Compound & Case & Method & Remark & Result \\
\hline
clean Si(001) 2×1 & reaction Si3H8(g) → Si2H5* + SiH3* (dissociative adsorption; the two halves go to facing atoms of two dimer rows) at whichever two nearby dimer atoms give the lowest path (bare Si and bare Si), slab model with a 2.36 nm² lateral cell & transition-state theory on RPBE//r2SCAN+rVV10 & r2SCAN+rVV10 missed its lab check on barriers; a lower path may exist; a state with two lone dangling bonds may have a lower, spin-polarized form; its electronic state is in doubt & log10 of the rate of crossing the barrier in s⁻¹ (from the gas at 1 Torr, per free site, 400 °C) -9.6; log10 of the rate of crossing the barrier in s⁻¹ (from the gas at 1 Torr, per free site, 600 °C) -7.0; log10 of the rate of crossing the barrier in s⁻¹ (from the gas at 1 Torr, per free site, 800 °C) -5.4; log10 of the rate of crossing the barrier in s⁻¹ (from the gas at 1 Torr, per free site, 1000 °C) -4.2 \\
alpha-cristobalite SiO$_2$ (101) surface, single silanol coverage 4.9 /nm² & reaction O-Si(SiCl3)Cl2* + H → O-Si(SiCl3)Cl* + HCl (ligand's removal by a hydrogen atom; following O-H* + Si2Cl6 → O-Si(SiCl3)Cl2* + HCl; the grafted Si is bonded to one O of the surface; SiCl3 = trichlorosilyl), slab model with a 1.63 nm² lateral cell & transition-state theory on HSE06-D3(BJ)//r2SCAN+rVV10 & not checked against measurements & log10 of the rate of crossing the barrier in s⁻¹ (from the gas at 1 Torr, per free site, 100 °C) -3.2; log10 of the rate of crossing the barrier in s⁻¹ (from the gas at 1 Torr, per free site, 200 °C) -1.3; log10 of the rate of crossing the barrier in s⁻¹ (from the gas at 1 Torr, per free site, 300 °C) -0.1; log10 of the rate of crossing the barrier in s⁻¹ (from the gas at 1 Torr, per free site, 400 °C) 0.7 \\
chlorine-passivated silicon (001) surface with 2×1 periodicity & reaction GeH2(g) + Cl* → GeH2Cl* (insertion in a surface bond) at a surface Ge atom next to Si, slab model with a 2.36 nm² lateral cell & transition-state theory on ωB97M-V//r2SCAN+rVV10 & not checked against measurements; a barrierless path may exist & log10 of the rate of crossing the barrier in s⁻¹ (from the gas at 1 Torr, per free site, 400 °C) 3.0; log10 of the rate of crossing the barrier in s⁻¹ (from the gas at 1 Torr, per free site, 600 °C) 2.7; log10 of the rate of crossing the barrier in s⁻¹ (from the gas at 1 Torr, per free site, 800 °C) 2.6; log10 of the rate of crossing the barrier in s⁻¹ (from the gas at 1 Torr, per free site, 1000 °C) 2.5; log10 of the rate constant of crossing the barrier in s⁻¹ (from the adsorbed state, 400 °C) 11.1; log10 of the rate constant of crossing the barrier in s⁻¹ (from the adsorbed state, 600 °C) 11.4 \\